First-principles data

Sc8CAs3S3 (R-3m), P substituting for As, 1 in 6 / r2SCAN+D3(BJ)-ATM / DOS near E_F (about ±0.4 eV): 0.497 states/eV per atom
SbP (antimony phosphide) (No. 2), P_Sb[0], cell size N_atoms = 36 / rVV10 (remark: doubtful: the cells may differ in a second way, such as a distortion that only some of them made, so their differences needn't come from the stated change) / DOS near E_F (about ±0.4 eV): 0.176 states/eV per atom
PtCoO2 (No. 166), Ni_Co, on 1 of 7 sublattice sites / r2SCAN / DOS near E_F (about ±0.4 eV): 0.244 states/eV per atom / spin polarisation of the electronic states near the Fermi level: 32.76 % / total magnetization of the cell: 1.795 μB / maximum atom-resolved spin moment: 1.465 μB
NbAu2 (P6/mmm), Ni substituting for Nb, 1 in 9 / r2SCAN+rVV10 / DOS near E_F (about ±0.4 eV): 0.446 states/eV per atom